DFT results

harmonic transition-state theory on RPBE//rev-vdW-DF2 run on the reaction Al(C2H5)* → Al* + C2H5* on Al-terminated RuAl(100) finished: log10 of the forward rate coefficient in s⁻¹ at 200 °C = 10.3, log10 of the forward rate coefficient in s⁻¹ at 300 °C = 10.6, log10 of the forward rate coefficient in s⁻¹ at 400 °C = 10.9, log₁₀(k_−1/s⁻¹), reverse step, per site with θ = 1 for each reacting adsorbate, T = 300 °C = 7.8
harmonic transition-state theory on rev-vdW-DF2 run on CH3C(a) → CH3(a) + C(a) on the cobalt (0001) surface (remark: this method missed its lab check on barriers) finished: log10 of the forward rate coefficient in s⁻¹ at 200 °C = -5.0, log10 of the forward rate coefficient in s⁻¹ at 300 °C = -1.9, log10 of the forward rate coefficient in s⁻¹ at 400 °C = 0.4, log₁₀(k_−1/s⁻¹), reverse step, per site with θ = 1 for each reacting adsorbate, T = 300 °C = 4.4
harmonic transition-state theory on RPBE//rev-vdW-DF2 run on CH3C* → CH3* + C* on Si-terminated CoSi2(111) (remark: the surface itself rearranges) finished: log10 of the forward rate coefficient in s⁻¹ at 200 °C = -11.3, log10 of the forward rate coefficient in s⁻¹ at 300 °C = -7.1, log10 of the forward rate coefficient in s⁻¹ at 400 °C = -4.2, log₁₀(k_−1/s⁻¹), reverse step, per site with θ = 1 for each reacting adsorbate, T = 300 °C = -0.8
harmonic transition-state theory on RPBE//rev-vdW-DF2 run on the reaction COH* → OH* + C* on Ni/Si-terminated NiSi(010) (axes b < a < c) finished: log10 of the forward rate coefficient in s⁻¹ at 200 °C = 6.4, log10 of the forward rate coefficient in s⁻¹ at 300 °C = 7.5, log10 of the forward rate coefficient in s⁻¹ at 400 °C = 8.2, log₁₀(k_−1/s⁻¹), reverse step, per site with θ = 1 for each reacting adsorbate, T = 300 °C = -2.3
harmonic transition-state theory on rev-vdW-DF2 run on the reaction MoCl4* → MoCl3* + Cl* on Mo(110) precovered with 6.2 O per nm², 1.12 nm² cell (remark: this method missed its lab check on clean surfaces' barriers; the layer rearranges into a higher form than its reference, and a lower one may exist; it may split as it lands; may be too fast, as any rise to the separated fragments isn't counted) finished: log10 of the forward rate coefficient in s⁻¹ at 200 °C = 8.4, log10 of the forward rate coefficient in s⁻¹ at 300 °C = 9.1, log10 of the forward rate coefficient in s⁻¹ at 400 °C = 9.7
harmonic transition-state theory on rev-vdW-DF2 run on reaction Rh(C2H4)(Cp)* → Rh(Cp)* + C2H4* on Si-terminated MnP-type RhSi(011) (axes b < a < c) (remark: this method missed its lab check on barriers) finished: log10 of the forward rate coefficient in s⁻¹ at 200 °C = 8.4, log10 of the forward rate coefficient in s⁻¹ at 300 °C = 9.4, log10 of the forward rate coefficient in s⁻¹ at 400 °C = 10.1, log₁₀(k_−1/s⁻¹), reverse step, per site with θ = 1 for each reacting adsorbate, T = 300 °C = 3.7
harmonic transition-state theory on RPBE//rev-vdW-DF2 run on the reaction Al(CH3CH(CH2)CH3)(dmap)* → Al(dmap)* + CH3CH(CH2)CH3* on Al-terminated θ-CuAl2(001), dmap: 1-dimethylamino-2-propoxide finished: log10 of the forward rate coefficient in s⁻¹ at 200 °C = 4.5, log10 of the forward rate coefficient in s⁻¹ at 300 °C = 5.9, log10 of the forward rate coefficient in s⁻¹ at 400 °C = 6.9, log₁₀(k_−1/s⁻¹), reverse step, per site with θ = 1 for each reacting adsorbate, T = 300 °C = 6.0
harmonic transition-state theory on RPBE//rev-vdW-DF2 run on the reaction Ni(CH2CHCH2)2* → Ni(CH2CHCH2)* + CH2CHCH2* on Ni(111) (remark: close to its periodic image, so may depend on the cell's size; it probably has a faster way to split; DFT didn't follow the whole path) finished: log10 of the forward rate coefficient in s⁻¹ at 200 °C = 9.6, log10 of the forward rate coefficient in s⁻¹ at 300 °C = 10.3, log10 of the forward rate coefficient in s⁻¹ at 400 °C = 10.7, log₁₀(k_−1/s⁻¹), reverse step, per site with θ = 1 for each reacting adsorbate, T = 300 °C = 4.6, base-10 logarithm of the reactive sticking coefficient at 300 °C = -7.0
harmonic transition-state theory on optB88-vdW//rev-vdW-DF2 run on decomposition of adsorbed CH3NC(CH3)(O)O to adsorbed CH3C(O)O and adsorbed CH3N on the Cu(111) surface (remark: the same calculation in rev-vdW-DF2 missed its lab check on barriers) finished: log10 of the forward rate coefficient in s⁻¹ at 200 °C = 9.4, log10 of the forward rate coefficient in s⁻¹ at 300 °C = 10.1, log10 of the forward rate coefficient in s⁻¹ at 400 °C = 10.6, log₁₀(k_−1/s⁻¹), reverse step, per site with θ = 1 for each reacting adsorbate, T = 300 °C = -3.1
harmonic transition-state theory on optB88-vdW//rev-vdW-DF2 run on the reaction Al(CH3)BrCl* → Al(CH3)Br* + Cl* on Al/Sc-terminated Al3Sc(111) (remark: the same calculation in rev-vdW-DF2 missed its lab check on barriers) finished: log10 of the forward rate coefficient in s⁻¹ at 200 °C = 10.8, log10 of the forward rate coefficient in s⁻¹ at 300 °C = 11.0, log10 of the forward rate coefficient in s⁻¹ at 400 °C = 11.3, log₁₀(k_−1/s⁻¹), reverse step, per site with θ = 1 for each reacting adsorbate, T = 300 °C = 9.9, base-10 logarithm of the reactive sticking coefficient at 300 °C = 0.0
harmonic transition-state theory on optB88-vdW//rev-vdW-DF2 run on elementary step CHNH2* → CHNH* + H* on the Si-terminated (011) surface of PtSi (axes b < a < c) (remark: the same calculation in rev-vdW-DF2 missed its lab check on barriers) finished: log10 of the forward rate coefficient in s⁻¹ at 200 °C = 5.6, log10 of the forward rate coefficient in s⁻¹ at 300 °C = 6.8, log10 of the forward rate coefficient in s⁻¹ at 400 °C = 7.7, log₁₀(k_−1/s⁻¹), reverse step, per site with θ = 1 for each reacting adsorbate, T = 300 °C = 5.2
harmonic transition-state theory on RPBE//rev-vdW-DF2 run on the reaction CHCHCHC* + O* → CCHCHC* + OH* on Rh(111) finished: log10 of the forward rate constant in site⁻¹ s⁻¹ at 200 °C and unit coverages = -0.1, log10 of the forward rate constant in site⁻¹ s⁻¹ at 300 °C and unit coverages = 2.2, log10 of the forward rate constant in site⁻¹ s⁻¹ at 400 °C and unit coverages = 3.9, log₁₀(k_−1/s⁻¹), reverse step, per site with θ = 1 for each reacting adsorbate, T = 300 °C = 2.5
harmonic transition-state theory on r2SCAN+rVV10//rev-vdW-DF2 run on reaction Ti(N(CH3)2)3* → Ti(N(CH3)2)2* + N(CH3)2* on Si-terminated TiSi(210) (axes b < c < a) (remark: the same calculation in rev-vdW-DF2 missed its lab check on barriers) finished: log10 of the forward rate coefficient in s⁻¹ at 200 °C = 4.3, log10 of the forward rate coefficient in s⁻¹ at 300 °C = 6.1, log10 of the forward rate coefficient in s⁻¹ at 400 °C = 7.3, log₁₀(k_−1/s⁻¹), reverse step, per site with θ = 1 for each reacting adsorbate, T = 300 °C = 10.0
harmonic transition-state theory on r2SCAN+rVV10//rev-vdW-DF2 run on the reaction SiCl* → Cl* + Si* on Si-terminated tetragonal MoSi2(112) (remark: the same calculation in rev-vdW-DF2 missed its lab check on barriers; the surface itself rearranges; the saddle has no imaginary mode on a rigid slab; the saddle is mainly another motion than the bond's breaking) finished: log10 of the forward rate coefficient in s⁻¹ at 200 °C = 7.2, log10 of the forward rate coefficient in s⁻¹ at 300 °C = 8.1, log10 of the forward rate coefficient in s⁻¹ at 400 °C = 8.8
harmonic transition-state theory on r2SCAN+rVV10//rev-vdW-DF2 run on MoOCl3_ads → MoCl3_ads + O_ads on silicon-terminated Mo3Si(110) (remark: the same calculation in rev-vdW-DF2 missed its lab check on barriers; the barrier may be too low, as DFT didn't follow the whole path) finished: log10 of the forward rate coefficient in s⁻¹ at 200 °C = 5.9, log10 of the forward rate coefficient in s⁻¹ at 300 °C = 7.2, log10 of the forward rate coefficient in s⁻¹ at 400 °C = 8.1, log₁₀(k_−1/s⁻¹), reverse step, per site with θ = 1 for each reacting adsorbate, T = 300 °C = 5.8, base-10 logarithm of the reactive sticking coefficient at 300 °C = 0.0
harmonic transition-state theory on RPBE//rev-vdW-DF2 run on conversion of Ti(CH3)Cl3* + H* to TiCl3* + CH4* on the Si termination of C49-TiSi2(021) (cell axes a < c < b) (remark: a lower minimum lies just before the saddle; DFT didn't follow the whole path) finished: log10 of the forward rate constant in site⁻¹ s⁻¹ at 200 °C and unit coverages = 1.4, log10 of the forward rate constant in site⁻¹ s⁻¹ at 300 °C and unit coverages = 3.1, log10 of the forward rate constant in site⁻¹ s⁻¹ at 400 °C and unit coverages = 4.3
harmonic transition-state theory on rev-vdW-DF2 run on surface dissociation step TiBr2* + * → TiBr* + Br* on N/Ti-terminated TiN(100) (remark: this method missed its lab check on barriers) finished: log10 of the forward rate coefficient in s⁻¹ at 200 °C = -2.6, log10 of the forward rate coefficient in s⁻¹ at 300 °C = 0.1, log10 of the forward rate coefficient in s⁻¹ at 400 °C = 2.0, log₁₀(k_−1/s⁻¹), reverse step, per site with θ = 1 for each reacting adsorbate, T = 300 °C = 11.4
harmonic transition-state theory on rev-vdW-DF2 run on the reaction OSiO* → SiO* + O* on Ni-terminated δ-Ni2Si(100) (axes b < a < c) (remark: this method missed its lab check on barriers) finished: log10 of the forward rate coefficient in s⁻¹ at 200 °C = 6.2, log10 of the forward rate coefficient in s⁻¹ at 300 °C = 7.4, log10 of the forward rate coefficient in s⁻¹ at 400 °C = 8.2, log₁₀(k_−1/s⁻¹), reverse step, per site with θ = 1 for each reacting adsorbate, T = 300 °C = 10.3
harmonic transition-state theory on RPBE//rev-vdW-DF2 run on the reaction C2H6* → 2 CH3* on Si-terminated tetragonal WSi2(112) (remark: the reactant is unbound in this method, so this means little) finished: log10 of the forward rate coefficient in s⁻¹ at 200 °C = -8.1, log10 of the forward rate coefficient in s⁻¹ at 300 °C = -4.5, log10 of the forward rate coefficient in s⁻¹ at 400 °C = -1.9
harmonic transition-state theory on r2SCAN+rVV10//rev-vdW-DF2 run on reaction NbH3(Cp)* → NbH2(Cp)* + H* on Si-terminated NbSi2(10-12) (remark: the same calculation in rev-vdW-DF2 missed its lab check on barriers; the surface itself rearranges) finished: log10 of the forward rate coefficient in s⁻¹ at 200 °C = 10.1, log10 of the forward rate coefficient in s⁻¹ at 300 °C = 10.7, log10 of the forward rate coefficient in s⁻¹ at 400 °C = 11.1, log₁₀(k_−1/s⁻¹), reverse step, per site with θ = 1 for each reacting adsorbate, T = 300 °C = 4.9
harmonic transition-state theory on optB88-vdW//rev-vdW-DF2 run on reaction TiHCpCl2* → TiCpCl2* + H* on Al-terminated γ-TiAl(110) (remark: the same calculation in rev-vdW-DF2 missed its lab check on barriers; no saddle was found on the path) finished: log10 of the forward rate coefficient in s⁻¹ at 200 °C = 12.9, log10 of the forward rate coefficient in s⁻¹ at 300 °C = 13.0, log10 of the forward rate coefficient in s⁻¹ at 400 °C = 13.1, log₁₀(k_−1/s⁻¹), reverse step, per site with θ = 1 for each reacting adsorbate, T = 300 °C = 11.1
harmonic transition-state theory on rev-vdW-DF2 run on CH4* → CH3* + H* on Ir(111) precovered with 7.8 CH/nm², supercell area of 1.03 nm² (remark: this method missed its lab check on clean surfaces' barriers) finished: log10 of the forward rate coefficient in s⁻¹ at 200 °C = -0.1, log10 of the forward rate coefficient in s⁻¹ at 300 °C = 1.7, log10 of the forward rate coefficient in s⁻¹ at 400 °C = 2.9, log₁₀(k_−1/s⁻¹), reverse step, per site with θ = 1 for each reacting adsorbate, T = 300 °C = 6.6, log10 of the unblocked reaction probability per gas-surface encounter at 300 °C (no blocking by the layer) = -9.6
harmonic transition-state theory on optB88-vdW//rev-vdW-DF2 run on AlH2(N(CH3)3)* → AlH(N(CH3)3)* + H* on Al/Ni-terminated NiAl(110) (remark: the same calculation in rev-vdW-DF2 missed its lab check on barriers) finished: log10 of the forward rate coefficient in s⁻¹ at 200 °C = 11.6, log10 of the forward rate coefficient in s⁻¹ at 300 °C = 11.9, log10 of the forward rate coefficient in s⁻¹ at 400 °C = 12.1, log₁₀(k_−1/s⁻¹), reverse step, per site with θ = 1 for each reacting adsorbate, T = 300 °C = 11.6
harmonic transition-state theory on optB88-vdW//rev-vdW-DF2 run on *CCHCH2CCCH2CH2CO + *O → *CCHCHCCCH2CH2CO + *OH on Ru(0001) (remark: the same calculation in rev-vdW-DF2 missed its lab check on barriers) finished: log10 of the forward rate constant in site⁻¹ s⁻¹ at 200 °C and unit coverages = -1.3, log10 of the forward rate constant in site⁻¹ s⁻¹ at 300 °C and unit coverages = 1.2, log10 of the forward rate constant in site⁻¹ s⁻¹ at 400 °C and unit coverages = 3.1, log₁₀(k_−1/s⁻¹), reverse step, per site with θ = 1 for each reacting adsorbate, T = 300 °C = 5.7